Computed values

With PBEsol, we obtain for KLaSn2O6 (P4/mmm, no. 123) a Hill shear modulus of 87.73 GPa, an E_VRH of 221.8 GPa, a C11 of 293.5 GPa, a C12 of 77.27 GPa and a C13 of 92.63 GPa.
With PBEsol, we obtain for BaCaV2O7 (C2, no. 5) a Debye temperature from elastic wave velocities of 321.1 K.
Calculations on Hg2Tl4SeS (P2/m, no. 10) with WC yield a calculated bandgap energy of 0.00 eV.
Calculations on NaLi2YP2 (P-3m1, no. 164) with HSE06 yield a calculated bandgap energy of 1.07 eV.